## BaAgN2 (P4/mmm, No. 123)
SevenNet-l3i5 (machine-learned potential) results
elastic constant C44: 32.43 GPa
Poisson's ratio (Hill average): 0.337
longitudinal speed of sound in a polycrystal: 3.949 km/s
transverse speed of sound in a polycrystal: 1.960 km/s
elastic Debye temperature: 247.2 K

## LiSr2AgO4 (P4/mmm, No. 123)
MACE-MPA-0+D3(BJ) (machine-learned potential) results
elastic constant C44: 34.30 GPa
Poisson's ratio (Hill average): 0.258
longitudinal speed of sound in a polycrystal: 5.404 km/s
transverse speed of sound in a polycrystal: 3.085 km/s
elastic Debye temperature: 423.0 K

## ScZr2Mg (I-4m2, No. 119)
PET-OMAD-S (machine-learned potential) results
elastic constant C44: 49.79 GPa
Poisson's ratio (Hill average): 0.285
longitudinal speed of sound in a polycrystal: 5.096 km/s
transverse speed of sound in a polycrystal: 2.792 km/s
elastic Debye temperature: 331.4 K

## Ti6GaN (R-3, No. 148)
MACE-MPA-0 (machine-learned potential) results
elastic constant C44: 38.54 GPa
Poisson's ratio (Hill average): 0.344
longitudinal speed of sound in a polycrystal: 5.947 km/s
transverse speed of sound in a polycrystal: 2.903 km/s
elastic Debye temperature: 391.5 K

## SrCd2PtPb (I4mm, No. 107)
MACE-MPA-0 (machine-learned potential) results
elastic constant C44: 20.96 GPa
Poisson's ratio (Hill average): 0.342

## SrCo3Ga2 (P6/mmm, No. 191)
PET-OMat-S (machine-learned potential) results
elastic constant C44: 65.40 GPa
Poisson's ratio (Hill average): 0.294
longitudinal speed of sound in a polycrystal: 4.949 km/s
transverse speed of sound in a polycrystal: 2.671 km/s
elastic Debye temperature: 353.5 K

## CuNiP (F-43m, No. 216)
GGA-PBEsol results
elastic constant C44: 69.88 GPa
Drude plasma energy (mean over directions): 7.349 eV
resistivity times mean free path, ρλ (mean over directions): 6.227 10⁻¹⁶ Ω m²
Poisson's ratio (Hill average): 0.340
longitudinal speed of sound in a polycrystal: 6.078 km/s
transverse speed of sound in a polycrystal: 2.991 km/s

## InAl2PAs2 (I-4m2, No. 119)
PET-OMat-S (machine-learned potential) results
elastic constant C44: 45.10 GPa
Poisson's ratio (Hill average): 0.270
Vickers hardness (empirical estimate): 5.285 GPa
longitudinal speed of sound in a polycrystal: 5.290 km/s
transverse speed of sound in a polycrystal: 2.969 km/s
elastic Debye temperature: 339.3 K

## Ta4CSb2P (P-3m1, No. 164)
PET-OMat-S (machine-learned potential) results
elastic constant C44: 100.3 GPa
Poisson's ratio (Hill average): 0.334
longitudinal speed of sound in a polycrystal: 4.532 km/s
transverse speed of sound in a polycrystal: 2.265 km/s
elastic Debye temperature: 291.3 K

## CsRb2I3 (P-3m1, No. 164)
PET-OMAD-S (machine-learned potential) results
elastic constant C44: 7.87 GPa
Poisson's ratio (Hill average): 0.301
longitudinal speed of sound in a polycrystal: 2.049 km/s
transverse speed of sound in a polycrystal: 1.093 km/s
elastic Debye temperature: 98.23 K

## Mg4ZnS4Te (I-4)
GGA-PBEsol results
elastic constant C44: 26.81 GPa
highest zone-centre vibration of the computed cell: 341.8 cm⁻¹
energy of mixing from Zn5S4Te and Mg5S4Te in the I-4 structure: 18.00 meV/atom
Poisson's ratio (Hill average): 0.352
longitudinal speed of sound in a polycrystal: 5.212 km/s
transverse speed of sound in a polycrystal: 2.492 km/s

## Sr2Zn3Al5 (P-4m2, No. 115)
PET-MAD-S 1.6 (machine-learned potential) results
elastic constant C44: 45.70 GPa
Poisson's ratio (Hill average): 0.235
longitudinal speed of sound in a polycrystal: 5.075 km/s
transverse speed of sound in a polycrystal: 2.986 km/s
elastic Debye temperature: 357.2 K